Simulation summary

Crystal & Symmetry & Functional & Formation energy per atom [eV/atom] & experiment \\
\hline
B$_4$Fe$_3$Ga & Pmmm, #47 & r2SCAN & -0.1 & - \\
GdI$_6$K$_3$ & C2, #5 & r²SCAN+rVV10 & -1.6 & - \\
BeFe$_{10}$Zn & P4/mmm, #123 & r2SCAN & 0.0 & - \\
MnCo5Pt4 & C2 & r2SCAN & -0.2 & - \\
SiS2 & I-42d & r2SCAN & -0.7 & SiS2 (Ibam): formation enthalpy -250.6 kJ/mol (298 K) \\
Sc3SbTe3 & Pm-3m & r²SCAN+rVV10 & -1.2 & - \\
Ni2RuSi6 & P-3m1 & r2SCAN & -0.4 & - \\
GeO$_5$Sc$_2$ & C2/c, #15 & HSE06 & -3.0 & - \\
Co$_2$TaTe$_2$ & P2$_1$/m, #11 & r2SCAN & -0.2 & - \\
senarmontite (O$_3$Sb$_2$) & - & r2SCAN & -1.4 & formation enthalpy -344.3 kcal/mol for Sb4O6 (senarmontite, 298 K) \\
Te$_5$TlZr$_4$ & P6$_3$/mmc, #194 & r²SCAN+rVV10 & -1.0 & - \\
CoZr$_3$ & Pnma, #62 & r2SCAN & -0.1 & - \\
PbS & Pnma & r²SCAN+rVV10 & -0.7 & PbS (Fm-3m): formation enthalpy -100.4 kJ/mol (298 K) \\
CoFe$_7$O$_{16}$Si$_4$ & Pc, #7 & r²SCAN+U & -2.2 & - \\
Rh4Pd3 & R-3m & PBEsol & 0.0 & - \\
LiScTi2N4 & C2/m & HSE06 & -1.6 & - \\